{"compound": "monoclinic K2Ni(C4O2S2)2·2H2O", "space_group": "No. 14", "method": "DFT-HSE06", "calculated smallest direct band-gap energy Eg,dir [eV]": 2.65, "calculated Eg (with SOC) [eV]": 2.63}
{"compound": "orthorhombic Cr3P2", "space_group": "No. 62", "method": "DFT-r2SCAN", "plasma frequency [eV]": 1.01, "√⟨v_F²⟩ [×10⁵ m/s]": 1.49, "ρλ [×10⁻¹⁶ Ω m²]": 78.3, "minimum plasma frequency [eV]": 0.83, "ħω_p (max) [eV]": 1.20, "best-axis ρλ [×10⁻¹⁶ Ω m²]": 57.2}
{"compound": "monoclinic Ca3O10SeTe2", "space_group": "No. 4", "method": "DFT-r2SCAN", "avg. Bader charge (Ca) [e]": 1.65, "avg. Bader charge (Te) [e]": 2.34, "avg. Bader charge (Se) [e]": 2.99, "avg. Bader charge (O) [e]": -1.26}
{"compound": "monoclinic CFe2Ge2Hf2", "space_group": "No. 12", "method": "DFT-r2SCAN", "magnitude of ms(Fe) with SOC [Bohr magnetons]": 2.26}